Computed values

According to HSE06, Zn on Si's site in diamond cubic Si (space group Fd-3m) (charge 0, spin 1, about C3v symmetry, nucleus: Si with 4 Si at 2.35 to 2.36 Å, 6.01 Å from the atom with the most spin, mean of 3 alike) (remark: the ground state is unsure; sensitive to the k-mesh) has a N↑ − N↓ in the atom's Voronoi cell of 0.022 electrons, a s-projected spin magnetization within the atom's PAW sphere of 0.001 electrons, an atomic p spin population ρp (PAW sphere) of 0.010 electrons and a d-orbital spin population in the atom's PAW sphere of 0.001 electrons.